Calculated properties

TiCl<sub>2</sub>* + H* → TiCl* + HCl* on Si-terminated C54-TiSi<sub>2</sub>(111)
functional: harmonic transition-state theory on optB88-vdW//rev-vdW-DF2
remark: the same calculation in rev-vdW-DF2 missed its lab check on barriers
log10 of the site-normalized forward rate constant in s⁻¹ at unit coverages, 200 °C: -1.8
log10 of the site-normalized forward rate constant in s⁻¹ at unit coverages, 300 °C: 0.8
log10 of the site-normalized forward rate constant in s⁻¹ at unit coverages, 400 °C: 2.7
base-10 logarithm of the per-site reverse rate constant in s⁻¹ at 300 °C and unit coverages: 10.3

the reaction Al(CH3)2Cl* + RhCl(PF3)2* → Al(CH3)2Cl2* + Rh(PF3)2* on Al/Rh-terminated RhAl(110)
functional: harmonic transition-state theory on RPBE//rev-vdW-DF2
remark: only an estimate, as no saddle converged; further bonds break past the saddle
log10 of the site-normalized forward rate constant in s⁻¹ at unit coverages, 200 °C: -3.8
log10 of the site-normalized forward rate constant in s⁻¹ at unit coverages, 300 °C: -0.8
log10 of the site-normalized forward rate constant in s⁻¹ at unit coverages, 400 °C: 1.2
base-10 logarithm of the per-site reverse rate constant in s⁻¹ at 300 °C and unit coverages: -7.6